formula & symmetry & functional & result \\
\hline
Ba2Au5Zn5 & Pmmm & r²SCAN & Ba-5d N(E$_F$) per eV per Ba atom 0.88; Au-5d N(E$_F$) per eV per Au atom 0.087; Zn-3d N(E$_F$) per eV per Zn atom 0.008 \\
Ho$_5$Tl$_3$ & I4/mcm, #140 & r²SCAN & Ho-5d N(E$_F$) per eV per Ho atom 0.59; Tl-6s N(E$_F$) per eV per Tl atom 0.012; Tl-6p N(E$_F$) per eV per Tl atom 0.20 \\
Hf$_2$ZrNi$_4$As$_4$ & Pm, #6 & r²SCAN & Hf-5d N(E$_F$) per eV per Hf atom 0.22; Zr-4d N(E$_F$) per eV per Zr atom 0.25; Ni-3d N(E$_F$) per eV per Ni atom 0.17; As-4s N(E$_F$) per eV per As atom 0.006; As-4p N(E$_F$) per eV per As atom 0.068 \\
Mg$_3$ZnAl$_{12}$ & P4/mmm, #123 & r²SCAN & Zn-3d N(E$_F$) per eV per Zn atom 0.019; Al-3p N(E$_F$) per eV per Al atom 0.30 \\